Formula & Symmetry & Functional & Result \\
\hline
orthorhombic Ti$_{3}$Mo$_{3}$B$_{4}$ & Amm2, orthorhombic & DFT (r2SCAN) & bulk modulus 254 GPa \\
cubic Rb$_{2}$KGaF$_{6}$ & - & DFT (r2SCAN) & volume 17.0 Å³ per atom \\
trigonal Fe$_{2}$Co$_{3}$Ga & P$\bar{3}$m1, trigonal & r2SCAN with spin-orbit coupling in second variation & orbital moment of the most magnetic atom in r2SCAN 0.041 μB \\
rhombohedral Nb$_{6}$Fe$_{7}$ & R$\bar{3}$m, rhombohedral & DFT (PBEsol) & volume 13.5 Å³ per atom \\